First-principles data

## ZnGeSe2 in P3m1, no. 156, CB electrons
HSE06+SOC results
peak thermoelectric power factor per relaxation time at room temperature: 21 ×10¹⁰ W/(m K² s)
peak thermoelectric power factor per relaxation time at 600 K: 60 ×10¹⁰ W/(m K² s)
peak thermoelectric power factor per relaxation time at 900 K: 100 ×10¹⁰ W/(m K² s)

## SrFe(PO4)F2 in P2_1/c, no. 14, at 300 K
r²SCAN+U results
median mean free path of heat carriers: 1.8 nm
median phonon group velocity (heat-carrying modes): 1.9 km/s
median phonon lifetime (heat-carrying modes): 1.2 ps